Calculations on Sn2SSe2Te (P3m1) with r2SCAN+D3(BJ) yield a formation energy of -0.36 eV per atom.
With DFT-r2SCAN, we obtain for tetragonal Cr-Mo-Pd compound CrMoPd₈ (P4/m, #83) (remark: not the ground state) a formation energy of -0.10 eV per atom.